First-principles data

With r2SCAN+rVV10 with HSE06 band edges, we obtain for P4/nmm AgLaOS(001) on Pnma BaCu2S2(100) a band offset VBM(film) − VBM(substrate) of -0.46 eV and a band offset CBM(film) − CBM(substrate) of -0.10 eV.